First-principles data

Crystal	Space group	System	Theory	Remark	Result
reaction Ru(OH)* → Ru* + OH* on Al/Ru-terminated RuAl(110)	-	-	RPBE//rev-vdW-DF2	this method puts whole depositions too far uphill	reaction energy (each species adsorbed separately) 0.36 eV
hafnon (HfSiO4)	-	migration of the zinc interstitial, path: the lowest for long-range travel along one line, charge 0	DFT (r2SCAN)	not checked against measurements	lowest principal value of the saddle's elastic dipole less the ground state's orientation average (positive if it expands the crystal) -14.7 eV; middle principal value of the saddle's elastic dipole less the ground state's orientation average (positive if it expands the crystal) 1.5 eV; highest principal value of the saddle's elastic dipole less the ground state's orientation average (positive if it expands the crystal) 1.8 eV
gas-phase formation of Sn(CH3)3Cl and Si(CH3)4 from Sn(CH3)4 and SiCl(CH3)3 via ligand exchange	-	-	transition-state theory with Eckart tunneling on PW6B95-D3(BJ)//ωB97X-D3(BJ)	not checked against measurements	log10 of the rate constant in cm³ molecule⁻¹ s⁻¹ (100 °C, high-pressure limit) -42.0; log10 of the rate constant in cm³ molecule⁻¹ s⁻¹ (200 °C, high-pressure limit) -36.3; log10 of the rate constant in cm³ molecule⁻¹ s⁻¹ (300 °C, high-pressure limit) -32.6; log10 of the rate constant in cm³ molecule⁻¹ s⁻¹ (400 °C, high-pressure limit) -29.9
AlN:Zr with compensating cation vacancies, layered hexagonal with the layers fixed flat, cation-site fractions 6.25% Zr and 2.08% vacant	-	in-plane lattice fixed to that of wurtzite (0001) at 0% biaxial strain, one Al44Zr3N48 special quasirandom structure	DFT (r2SCAN)	not checked against measurements	energy relative to the wurtzite film 333.6 meV per formula unit
gaseous Zr(NMe2)2	-	name: bis(dimethylamido)zirconium	G0W0@ωB97X-D3(BJ)//ωB97X-D3(BJ)	not checked against measurements; a ground state's spin is unsure; spin-contaminated	binding energy of occupied level 7 (counted from the highest, with levels of like energy grouped) 15.1 eV; binding energy of occupied level 8 (counted from the highest, with levels of like energy grouped) 15.4 eV; binding energy of occupied level 9 (counted from the highest, with levels of like energy grouped) 15.4 eV; binding energy of occupied level 10 (counted from the highest, with levels of like energy grouped) 15.9 eV; binding energy of occupied level 11 (counted from the highest, with levels of like energy grouped) 19.8 eV; binding energy of occupied level 12 (counted from the highest, with levels of like energy grouped) 22.9 eV
non-crystalline In–Ga–Zn oxide with [In]:[Ga]:[Zn] = 2:3:1	-	O atom (neighbours Ga at 1.86 Å (which has 4 O), In at 2.04 Å (5 O), In at 2.31 Å (5 O); 1.98 Å from the defect) at an O vacancy (charge +2; the missing O was bonded to 1 In and 2 Ga; nearest metals Ga at 2.2 Å, In at 2.2 Å, Ga at 2.8 Å, Zn at 3.0 Å and In at 3.1 Å), broadening width 1 eV, energies corrected to reproduce the experimental peak in ZnO	LAK with a full core hole on r²SCAN geometries	not checked against measurements; a learned potential made the glass	peak cross-section of the O K-edge absorption (1st of 4 peaks) 1.19 Mb; peak cross-section of the O K-edge absorption (2nd of 4 peaks) 0.61 Mb; peak cross-section of the O K-edge absorption (3rd of 4 peaks) 0.58 Mb; peak cross-section of the O K-edge absorption (4th of 4 peaks) 0.44 Mb
non-crystalline In–Ga–Zn oxide with [In]:[Ga]:[Zn] = 1:2:1	-	O atom (neighbours Ga at 1.86 Å (which has 5 O), Ga at 1.90 Å (4 O), Zn at 2.03 Å (5 O); 2.73 Å from the defect) at interstitial H (charge -1; as H on metal; nearest metals Ga at 1.6 Å, Ga at 1.8 Å, Ga at 2.8 Å, In at 3.0 Å and Ga at 3.2 Å)	HSE06 on r²SCAN geometries	such values missed their lab check; a learned potential made the glass; usually not the lowest form at this charge	quadrupole coupling C_Q of ¹⁷O 4.80 MHz; field-gradient asymmetry η 0.19
clean Si(001)-2×1, with its top two layers of Ge	-	band of the bend of GeH bonded to three Ge (2 modes per cell) at the reacting site after the step AsH3(g) → AsH2* + H* (at the two atoms of one dimer (bare Ge and bare Ge)), 2.4 nm² per periodic cell	rev-vdW-DF2	the product may have lower forms	harmonic wavenumber (intensity-weighted mean) 528 cm-1
a shorted capacitor of polar (Pca21) ZrO2 (111) between Ru(0001) electrodes	-	6 cation planes thick, hcp Ru strained to fit the film, abrupt single-domain model, polarization counted from cubic fluorite, polarized from bottom to top, with one O vacancy just under cation plane 3 from the bottom (by its place in the cubic fluorite), on a site that is threefold in the bulk, one per 46 Å², neutral cell, planes counted from the interface that the polarization points away from	r²SCAN+rVV10	not checked against measurements	defect-induced band shift relative to the Fermi level in cation plane 1 -0.31 eV; defect-induced band shift relative to the Fermi level in cation plane 2 -0.84 eV; defect-induced band shift relative to the Fermi level in cation plane 3 -0.83 eV; defect-induced band shift relative to the Fermi level in cation plane 4 -0.67 eV; defect-induced band shift relative to the Fermi level in cation plane 5 -0.36 eV; defect-induced band shift relative to the Fermi level in cation plane 6 -0.05 eV
Nb4 cluster on Mo(110)	-	putative global minimum, unreacted with the surface	RPBE	the same calculation in r2SCAN+rVV10 missed its lab check	binding energy per atom against isolated adatoms (positive if bound) 0.51 eV; energy to detach one atom as an isolated adatom 0.88 eV; energy per atom relative to the bulk metal 0.18 eV; binding energy per atom against free atoms (positive if bound) 6.21 eV; energy to split into adsorbed clusters of 2 and 2 atoms 1.00 eV
tetragonal IrO2 (iridium oxide)	P42/mnm, no. 136	rutile phase	DFT (r2SCAN)	-	Bader charge of O (on the site beside 3 Ir) -0.92 e; Bader charge of Ir (on the site beside 6 O) 1.83 e
HfO2(-111) (monoclinic, fluorinated surface, 18.3 F/nm²)	-	etch step *HfF4 + *O + HF(g) + HF(g) → *HfF4-F + *O-H + HF(g) (HF splitting its H-F bond over HfF4 and O, with a second HF as the proton's relay), starting geometry around one Hf atom: Hf-O bonds of 1.96, 1.98, 2.22 Å, Hf-F bonds of 2.01, 2.05, 2.14, 2.34 Å, in a cell of 1.31 nm²	r²SCAN+rVV10	not checked against measurements; the surface is metastable, as it has a lower form	co-adsorption energy of both molecules before reaction (negative if bound) -1.37 eV; reaction energy (from the separated reactants to the separated products) 0.43 eV
amorphous ternary oxide containing indium and zinc in a mole ratio of 2 to 1	-	Zn atom (bonded to 4 O; 3.00 Å from the defect) at interstitial H (charge -1; as a hydroxyl; nearest metals In at 2.4 Å, In at 2.5 Å, Zn at 2.6 Å, In at 2.7 Å and In at 2.8 Å)	LAK on r²SCAN geometries	such values missed their lab check; a learned potential made the glass; it may ionize in a larger cell; metals trap two of the electrons, and in HSE06 such forms are almost never as stable as charge +1; includes a lasting rearrangement of the glass; the sign means little, as η is near 1	quadrupole coupling C_Q of ⁶⁷Zn 21.5 MHz
2H-MoS2	P63/mmc, no. 194	oxygen-fluorine pair (O_S–F_S), 2H polytype, at the measured lattice, charge -1, atom: F with 2 Mo at 2.14 Å and 1 O at 2.55 Å, part of the defect	r²SCAN ΔSCF	such values missed their lab check, which had only other elements	core-level F 1s binding-energy shift (relative to F on S's site at charge -1) 0.38 eV; initial-state part of the F 1s shift (relative to F on S's site at charge -1) 0.27 eV; final-state (screening) part of the F 1s shift (relative to F on S's site at charge -1) 0.11 eV
alpha-BeO	-	potassium interstitial defect	DFT (r2SCAN)	the guest may have taken a host atom's site; this charge state isn't settled; may be far off, from a poor partition	Bader charge of the K atom (defect charge -3) 0.67 e
interstitial O near the SiO2/Si0.5Ge0.5(001) interface, with the Si0.5Ge0.5 strained to Si	-	0.9 Å into the Si0.5Ge0.5 from interface 2, 2 Si neighbours at charge 0, 2 Si at charge -2	hybrid DFT (HSE06)	one site in one model; shallow levels aren't counted; the defect moves or rebonds away from this site	stable charge across the gap of Si0.5Ge0.5 0.00 e
hexagonal Zr	P63/mmc, no. 194	substitutional lanthanum	optB86b-vdW on r²SCAN geometries	not checked against measurements	solution energy (against bulk La) 0.70 eV
β-Ga2O3	C2/m, no. 12	tin-nitrogen pair (Sn_Ga–N_O), charge +1, spin 1/2, on the Ga site with 6 O at a mean 2.00 Å and the O site with 3 Ga at a mean 1.87 Å, about Cs symmetry, nucleus: Ga with 4 O at 1.82 to 1.89 Å, 3.46 Å from the atom with the most spin, mean of 2 alike	r²SCAN on HSE06 geometries	-	quadrupole coupling eQVzz/h of ⁶⁹Ga 19.9 MHz; net spin on the atom (in its Voronoi cell) -0.001 electrons
O/Al(110) at a coverage of 26.7 atoms/nm²	-	recoil ejection of O from the surface, PKA: outermost O with 2 O–Al bonds to the surface, direction: outward normal, cell: 0.90 nm², temperature: 0 K	PBEsol on r²SCAN geometries	the same calculation in r2SCAN missed its lab check on differences between elements' cohesive energies	frozen-atom removal energy (to take neutral O far away with every atom frozen) 9.15 eV
ZB GaAs	-	tantalum interstitial defect, charge +1, spin 1, about C3v symmetry, nucleus: Ga with 4 As at 2.44 to 2.48 Å, 4.75 Å from the atom with the most spin, mean of 3 alike	hybrid DFT (HSE06)	-	net spin on the atom (in its Voronoi cell) 0.006 electrons; net d spin on the atom (in its PAW sphere) 0.002 electrons
ferroelectric o-phase (Pca21) HfO2 (001) layer between two grounded Mo (110) contacts	-	8 cation planes thick, bcc Mo strained to fit the film, abrupt single-domain model, polarization counted from cubic fluorite, with 1 O added for each outermost cation at its top interface, polarized away from the top interface	LDA on r²SCAN+rVV10 geometries	not checked against measurements	shift of the top interface's electron barrier from the stoichiometric interface's 0.33 eV
hexagonal TaN (tantalum nitride)	P-6m2, no. 187	WC prototype, [0001] compression, all other stresses zero	DFT (r2SCAN)	past the first instability in r2SCAN	volume change (at 20% compressive strain) -11.4 %
unfunctionalized MgO(100)	-	ordered monolayer of the amine C18H39N (R-NH2 → RNH2*, R = octadecyl)	optB88-vdW on rev-vdW-DF2 geometries	not checked against measurements; a small difference, which magnifies errors	reaction energy per added molecule (on going from 3.25 to 3.79 per nm², negative if favourable) -2.8 eV; reaction energy per added molecule (on going from 3.79 to 4.55 per nm², negative if favourable) -3.0 eV
amorphous ternary oxide containing gallium and zinc in a mole ratio of 2 to 1	-	O atom (neighbours Ga at 1.83 Å (which has 3 O), Ga at 1.98 Å (5 O), Ga at 2.07 Å (5 O); 2.87 Å from the defect) at an O vacancy (charge 0; the missing O was bonded to 2 Ga and 1 Zn; nearest metals Ga at 1.5 Å, Ga at 1.6 Å, Zn at 1.6 Å, Zn at 3.7 Å and Ga at 3.8 Å)	r²SCAN with a full core hole	such values missed their lab check; a learned potential made the glass	shift of the onset of the O K-edge absorption (relative to the same atom without the defect) -0.75 eV; shift of the centroid of the O K-edge absorption (relative to the same atom without the defect) 0.03 eV
NbB2	P6/mmm	Ca migration by the vacancy mechanism, on Nb's site, paired with a vacancy of Nb	optB86b-vdW on r²SCAN geometries	not checked against measurements	solute-vacancy binding energy (positive if they attract) 0.02 eV
elementary step CH3CH(CH3)OH* → CH3CH(CH3)O* + H* on Cl-covered Rh(111) with 6.0 preadsorbed Cl atoms per nm²	-	slab cell with a surface area of 1.01 nm²	harmonic transition-state theory on RPBE//rev-vdW-DF2	any barrier to entering the layer is left out; may be too fast, as any rise to the separated fragments isn't counted	log10 of the reaction probability per collision from the gas (300 °C, if the layer doesn't block it) -16.0
phosphosilicate glass with one P to eight Si (modelled as Si32P4O74)	-	reaction P-O + CH3OH → P-OCH3 + H-O of one molecule with one P-O bond, at one 1.58 Å bond picked for a low transition state, with the attacked P bonded to 4 O, and the leaving O to 1 P and 1 Si at an angle of 137° to the bond	PBE0-D3(BJ) on r²SCAN+rVV10 geometries	the same calculation in r2SCAN+rVV10 missed its lab check on reaction energies; the glass is a bond-switching model	reaction energy (from the free gas and the empty glass, negative if favourable) -0.31 eV
isolated Cr(ads) at step B (triangular microfacet) of Ir(111)	-	-	r²SCAN+rVV10	-	distance to the nearest Ir atom (at the step's foot) 2.50 Å; Bader charge (at the step's foot) 0.92 e; magnitude of its Hirshfeld spin moment (at the step's foot) 3.67 μB
amorphous In-Ga-Zn oxide (In:Ga:Zn = 3:1:1)	-	O atom (of a hydroxyl; neighbours Ga at 1.88 Å (which has 4 O), Zn at 2.15 Å (5 O), In at 2.32 Å (6 O); H at 1.023 Å; 1.02 Å from the defect) at interstitial H (charge +1; as a hydroxyl; nearest metals In at 2.5 Å, Ga at 2.6 Å, Zn at 2.6 Å, In at 2.6 Å and In at 2.7 Å)	HSE06 on r²SCAN geometries	such values missed their lab check; a learned potential made the glass	quadrupole coupling C_Q of ¹⁷O -3.80 MHz; field-gradient asymmetry η 0.75
MFM capacitor at V = 0 (film: Pca21 ZrO2 (001), both electrodes: TiN (111) with Ti termination)	-	8 cation planes thick, rock-salt TiN strained to fit the film, abrupt single-domain model, polarization counted from cubic fluorite, with 1 O added for each outermost cation at its top interface, polarized toward the top interface	LDA on r²SCAN+rVV10 geometries	not checked against measurements	out-of-plane electric field in the film (negative if it opposes the polarization) 1.2 MV/cm
hydroxylated anatase TiO2(001), with 4.7 terminal OH per nm²	-	reaction OH* + N2H4 → NHNH2* + H2O (surface group's replacement), 1.28 nm² cell	r²SCAN+rVV10	not checked against measurements	adsorption energy before reaction (negative if bound) -1.12 eV; reaction energy (from the separated reactants to the separated products) 0.32 eV; reaction energy (from the separated reactants to the separated products, at the best site found) -0.05 eV; reaction energy (from the separated reactants to the adsorbed products, before desorption) -0.40 eV; desorption energy of the gaseous product 0.72 eV
hydroxylated (101) face of α-cristobalite (SiO2) bearing 4.9 Q³ silanols per nm²	-	etch step (*CH2)2(*O)SiF + HF(g) + HF(g) → (*CH2)2SiF2 + *OH + HF(g) (HF breaking the Si-O back bond, with a second HF as the proton's relay; CH2 in place of two of the site's O neighbours), A_cell = 1.63 nm²	r²SCAN+rVV10	-	length of the new Si-F bond in the product 1.61 Å; length of the new O-H bond in the product 0.97 Å